Q: What does DFT (r2SCAN) give for O vacancy with 2 added H atoms near the amorphous HfO2/amorphous InGaZn4O7 interface (within non-crystalline InGaZn4O7, 1.8 Å from interface no. 1) (remark: one site in one model; a lower structure may be missing; the passivant doesn't stay bonded at the defect; not checked against measurements)?
A: The H binding energy, positive when bound, referenced to 2 separate H_i 5.8 Å into a-InGaZn4O7, E_F at the VBM of a-InGaZn4O7 is 0.65 eV and the binding energy of 2 H atoms relative to separate interstitials 5.8 Å into amorphous InGaZn4O7 (positive if bound), Fermi level at the amorphous InGaZn4O7 conduction-band edge is 0.65 eV.

Q: What does HSE06 ΔSCF on r²SCAN geometries give for a selenium-for-phosphorus substitution adjacent to an indium vacancy in indium(III) phosphide (InP) (charge -2, atom: In with 3 P at 2.55 to 2.56 Å and 1 Se at 2.65 Å, 2.6 Å from the defect) (remark: such values missed their lab check, which had only other elements; one k-point can split like atoms by about 0.3 eV)?
A: The In 3d BE shift vs. pristine crystal is -0.23 eV.

Task: estimate the DD-PBE0 on HSE06 geometries result for a fluorine-for-oxygen substitution adjacent to a silicon-on-hafnium antisite in zircon-type hafnium orthosilicate (charge 0, spin 1/2, about C1 symmetry, nucleus: O with 2 Si at 1.67 to 1.75 Å and 1 Hf at 2.25 Å, 1.75 Å from the atom with the most spin).
Answer: ¹⁷O isotropic hyperfine coupling constant -19.6 MHz, electron–nuclear dipolar coupling constant T for ¹⁷O (A∥ = A_iso + 2T) -6.17 MHz, ¹⁷O nuclear quadrupole coupling e²Qq/h 4.50 MHz and net spin within the atom's Voronoi cell 0.033 electrons

Task: estimate the DD-PBE0 result for H at an interstitial site in amorphous In-Ga-Mg oxide (In:Ga:Mg = 1:1:1 at. ratio) (154-atom cell, configuration 3, Fermi energy at the conduction band edge, ½H2 reference) (remark: a learned potential made the glass; not checked against measurements).
Answer: minimum formation energy among the sites for charge +1 -0.16 eV and minimum formation energy across sites in the -1 charge state, excluding non-hydride configurations at -1 -0.01 eV

Task: estimate the RPBE result for S diffusion along the coincidence interface of Rh(111) with TiN(001) (matched at 16:11 surface cells, rotated by 4.3°, TiN strained by 2.4% and -0.8%) (remark: the same calculation in r2SCAN missed its lab check; an idealized interface).
Answer: activation energy for diffusion along [-101] (including any defect formation energy) 1.43 eV, activation energy for diffusion along [1-21] (including any defect formation energy) 1.43 eV, activation energy difference relative to bulk diffusion, along the easiest direction -0.64 eV and activation energy in the easiest direction minus the bulk value, plus the segregation energy -1.76 eV

Task: estimate the r²SCAN molecular dynamics result for the recoil ejection of MoF from the surface of (110)-oriented molybdenum with 4.8 × 10¹⁴ fluorine atoms/cm² added to its bare surface (MoF kicked as a unit along the outward surface normal, shared ligands included, bound by 10 Mo-Mo, 1 Mo-F and 2 F-Mo bonds, Mo 1.37 Å below the topmost atom, 0.84 nm² supercell, T = 0 K) (remark: not checked against measurements).
Answer: estimated final outward KE of escaped MoF following a recoil of 9.81 eV 0.07 eV, estimated final outward KE of escaped MoF following a recoil of 10.35 eV 0.58 eV and estimated final outward KE of escaped MoF following a recoil of 12.26 eV 2.62 eV

Q: What does r²SCAN ΔSCF give for an O atom (of a hydroxyl; neighbours Zn at 2.02 Å (which has 4 O), Zn at 2.03 Å (4 O), Zn at 2.08 Å (4 O); H at 0.997 Å; 1.0 Å from the defect) at interstitial H (charge +1; as a hydroxyl; nearest metals Zn at 2.3 Å, Zn at 2.4 Å, Zn at 2.6 Å, In at 2.8 Å and Zn at 3.0 Å) in amorphous mixed oxide of indium, gallium and zinc in the atomic proportions 5:1:3 (remark: a learned potential made the glass; without the cell's charged background, about 0.2 eV higher per unit of positive charge)?
A: The O 1s chemical shift in binding energy, referenced to the average of all O sites in the defect-free film is 1.65 eV.

Task: estimate the ωB97X-D3(BJ) result for gaseous Ru(OH)3Cl.
Answer: total dipole moment 0.28 D

Task: estimate the optB88-vdW//rev-vdW-DF2 result for adsorbed CH3CH2I on Rh(111) with preadsorbed F at 9.9 atoms/nm² (simulation cell of 1.01 nm² in the surface plane) (remark: the same calculation in rev-vdW-DF2 missed its lab check on clean surfaces).
Answer: adsorption energy ΔE_ads (exothermic negative) -1.73 eV and change in adsorption energy relative to the clean surface (positive = weaker binding) -0.41 eV

Task: estimate the r²SCAN+rVV10//rev-vdW-DF2 result for the rearrangement of adsorbed Ta(CH3O)2(NH2) to adsorbed Ta(CH3OH)(CH3O)(NH) on the N-terminated (10-11) surface of ε-TaN (remark: the same calculation in rev-vdW-DF2 missed its lab check).
Answer: energy barrier for the surface reaction from the adsorbed initial state 1.50 eV

Task: estimate the HSE06 on r²SCAN geometries result for an O atom (bonded to 2 In, 1 Ga and 1 Zn; 3.04 Å from the defect) at an O vacancy (charge 0; the missing O was bonded to 2 In, 1 Ga and 1 Zn; nearest metals In at 1.7 Å, Zn at 1.9 Å, Ga at 2.1 Å, In at 2.7 Å and Zn at 3.7 Å) in amorphous mixed oxide of indium, gallium and zinc in the atomic proportions 2:1:3 (remark: such values missed their lab check; a learned potential made the glass).
Answer: C_Q(¹⁷O) -3.79 MHz

Q: What does HSE06 on r²SCAN+rVV10 geometries give for Cl-doped 2H-MoS2 (P63/mmc) with 2.08% of S sites substituted (7.7×10²⁰ cm⁻³) (bulk layered, fixed cell of the undoped crystal (r2SCAN+rVV10), periodic neutral dopants, mirror-only m site, SOC excluded) (remark: not checked against measurements; another form is close in energy, and other methods may prefer it)?
A: The ΔE_VBM (doped minus undoped, host cores aligned) is -0.019 eV, the remaining spectral weight at the top of the valence band is 98 %, the chlorine character of the valence band edge is 0.2 %, the valence band edge spin splitting (minority minus majority) is 0.025 eV, the change in CBM energy due to doping, with the host atom cores as reference is -0.032 eV and the Bloch character retained by the conduction band edge is 83 %.